free-standing (001) slab of antipolar orthorhombic (Pbca) HfO$_2$ with 6 cation layers, Miller indices referred to the 10.0 × 5.2 × 5.0 Å cell, unpassivated, 1 Si_Hf per 52 Å² surface cell, dopants in the second cation layer by r2SCAN+rVV10 (remark: not checked against measurements; includes a lasting rearrangement of the host) -> average effective coordination number of Si 5.6, mean Si bond distance 1.782 angstrom, mean QTAIM charge of Si 3.24 e, mean change of the bond vectors well away from the dopants 0.02 angstrom
Ta$_2$N (P$\bar{3}$1m), Zn in solid solution, Δμ$_i$ ≤ 0 and vacancy E$_f$ ≥ 0 as the only bounds on the rich limits, no limits from other compounds by r2SCAN (remark: not checked against measurements) -> equilibrium E$_a$ for interstitial diffusion from the ground-state site, Ta-rich 4.72 eV, equilibrium E$_a$ for interstitial diffusion from the ground-state site, N-rich 6.26 eV
neutral complex [CrO$_3$(C$_2$H$_5$NO$_2$)] in water, tetrahedral, singlet, ligand bound by 1 carboxyl O, protonated at amine N; ligand, in any protonation state: glycinate by B3LYP-D4/C-PCM with 12 explicit outer waters -> Cr–O(ligand carboxyl) bond distance (mean) 1.854 angstrom, average Cr=O bond length 1.595 angstrom, count of donated hydrogen bonds to outer-sphere water 2, number of hydrogen bonds accepted from outer-sphere water molecules 4
polar Pca2₁ HfO$_2$ containing Mg on 6.25% of cation sites together with compensating O-site vacancies on 3.12% of O sites, (111) film, in-plane biaxial strain -2%, a single quasi-random Hf$_{30}$Mg$_2$O$_{62}$ configuration by r2SCAN (remark: not checked against measurements) -> theoretical energy gap (counting any defect levels) 4.39 eV
aqueous cleavage of the Ge-Ge bond of GeH3-GeH3 (a cluster model of germanium) by acid hydrolysis with H3O⁺, with 3 extra water molecules treated explicitly, 1 mol L⁻¹ etchant, direct pathway involving no adduct by ωB97M-V/SMD//B3LYP-D4 (remark: this method missed its lab check; ωB97M-V's barriers for Ge and SiGe are far above those from measured etch rates) -> effective activation Gibbs energy at 25 °C (maximum rise above the lowest preceding minimum, reactants included) 192.7 kJ/mol, log10(k$_{Eyring}$/s⁻¹) per bond at 25 °C with 1 mol/L etchant -21.0, Eyring log(k$_2$/M⁻¹ s⁻¹) per bond at 25 °C and infinite dilution -21.0
reaction ZrF4* + Si* → ZrF3* + SiF* on Si-terminated ZrSi2(021) (axes c < a < b) by optB88-vdW//rev-vdW-DF2 (remark: the same calculation in rev-vdW-DF2 missed its lab check; the saddle is only one stage's, and another may be higher; DFT didn't follow the whole path) -> activation energy relative to the separately adsorbed reactants 0.69 eV
YSi (Cmcm), off-center Cl on Y's site by LAK + defect scattering theory (remark: not checked against measurements) -> direction-averaged residual resistivity per atomic percent in the dilute limit 90.3 μΩ cm per at.%
cleavage of the Si–Ge bond by HF in water for the Si(GeH$_3$)(OH)$_2$-GeH$_3$ cluster model of SiGe, explicit solvation by 2 further H2O, 1 mol dm⁻³ etchant, by an associative mechanism by PBE0-D3(BJ)/SMD//B3LYP-D4 (remark: this method missed its lab check) -> Gibbs free energy of association of the separated reactants into the reactant complex at 25 °C 15.3 kJ/mol, Gibbs energy change at 25 °C on going from the separated reactants to transition state 1 (Si-F formation accompanied by 2 H transfers) 60.6 kJ/mol, Gibbs free energy of the first intermediate (adduct) relative to the separated reactants at 25 °C 53.6 kJ/mol, ΔG$_{TS2}$ relative to the free reactants (Si-Ge breaking, T = 25 °C) 68.0 kJ/mol, relative Gibbs energy ΔG of INT2 (bond cleaved, incoming group bound to the central atom, 25 °C, separated reactants as zero) 57.9 kJ/mol, Gibbs free energy of the product complex relative to the separated reactants at 25 °C -79.8 kJ/mol
Si$_2$N$_2$O, N recoil, single 20.6 eV recoil event, 200-atom sinoite supercell with a > b > c at 0 K, struck atom 3-fold coordinated by Si, momentum along [-0.82 0.89 1], at 38° to the direction of a bonded atom, initial line of flight passing 1.0 Å from the O atom 2.5 Å ahead by RPBE on r2SCAN geometries (remark: not checked against measurements) -> trajectory maximum of E$_{pot}$ − E$_{pot}$(perfect crystal) 15.31 eV
diamond cubic Si (Fd-3m), B on Si's site, charge -1 by r2SCAN + T-matrix (remark: not checked against measurements) -> lowest phonon scattering resonance frequency (sharp or broad) from phase-shift analysis 7.0 THz
F_O in a-InGaZnO$_4$, on the O site with neighbors Zn (1.92 Å), Zn (1.95 Å), In (2.09 Å) and Zn (2.22 Å) in the pristine host by DD-PBE0 (remark: a learned potential made the glass; not checked against measurements; one site in one model) -> Fermi level, counted upwards from the conduction band minimum, at which the ion takes two electrons and parts into a neutral O vacancy and a distant ion (charge +1) 0.04 eV
cleavage of the Ge-Ge linkage in the Ge cluster model GeH(OH)$_2$-GeH$_3$ by aqueous HF together with H$_3$O⁺, reactants plus 3 explicit H2O, preformed etchant complex conc. 1 M, associative mechanism, alt. to lowest path found by ωB97M-V/C-PCM//B3LYP-D4 (remark: this method missed its lab check; ωB97M-V's barriers for Ge and SiGe are far above those from measured etch rates) -> effective activation Gibbs energy at 25 °C (maximum rise above the lowest preceding minimum, reactants included) 181.2 kJ/mol